Computed values

Task: estimate the vdW-DF3-opt2 result for Sc4Zn6SiGe in Fmm2 (remark: doubtful: the cell and its end members may not have kept one structure).
Answer: alloy formation enthalpy from the Fmmm parent compounds Sc2Zn3Si and Sc2Zn3Ge 0.018 meV atom⁻¹